Simulation summary

| Compound | System | Functional | Remark | O 1s binding energy shift without final-state effects, relative to the O average in the defect-free film [eV] | Initial-state O 1s core-level binding energy shift relative to the same atom in the defect-free structure [eV] |
|---|---|---|---|---|---|
| amorphous form of InGaZnO4 | O atom (bonded to 1 Ga and 3 Zn; to 2 In, 1 Ga and 1 Zn without the defect; 3.64 Å from the defect) at an O vacancy holding one H (charge +1; as H on metal; the missing O was bonded to 1 Ga and 2 Zn; nearest metals Zn at 1.9 Å, Zn at 2.1 Å, Ga at 2.1 Å, Zn at 2.8 Å and In at 3.3 Å) | r2SCAN | not checked against measurements; a learned potential made the glass; includes a lasting rearrangement of the glass; without the cell's charged background, about 0.2 eV higher per unit of positive charge; with the core hole its sign may differ | 0.23 | -0.38 |